| Formula | System | Functional | Remark | log10 of the reactive sticking probability at 250 °C |
|---|---|---|---|---|
| clean TiN(100) surface | reaction [C2H5O]* + Ru(EtCp)2 → EtCp* + [C2H5O]Ru(EtCp) (Ru(EtCp)2 = bis(ethylcyclopentadienyl)ruthenium) at a full inhibitor layer of ethanol (bound by EtOH → C2H5O* + ½ H2; 6.7 per nm²), less one molecule per cell,, 1.78 nm² cell, gas at 10 Pa | transition-state theory on r²SCAN+rVV10 | not checked against measurements; a lower path may exist; from a constrained structure, not a true saddle; with estimated vibrations | -54.1 |